Calculated properties

Calculations on cubic Fe<sub>2</sub>Al<sub>3</sub>Si (Fd-3m) with r²SCAN yield a cell volume per atom of 12.6 Å3/atom.

With LDA, we obtain for tetragonal K<sub>2</sub>BaTa<sub>2</sub>O<sub>7</sub> (I4/mmm) (in the unit cell of K<sub>2</sub>SrTa<sub>2</sub>O<sub>7</sub>) a hole effective mass (harmonic mean over directions) of 1.474 m₀.

Calculations on triclinic C<sub>14</sub>H<sub>14</sub>Br<sub>2</sub>N<sub>2</sub>OZn (P-1) with HSE06+D3 yield a D<sub>calc</sub> of 1.919 g/cm³, an average nearest-neighbor distance ⟨d<sub>NN</sub>⟩ of 1.242 Å, a lattice constant a of 8.052 Å, a b lattice parameter of 9.260 Å, a lattice parameter c of 10.56 Å and an average first-shell bond length around the Br site of 2.360 Å.

With PBEsol+U, we obtain for K2BaMnV2O8 (P-3m1) a largest single-site spin moment (m<sub>max</sub>) of 4.584 Bohr magnetons.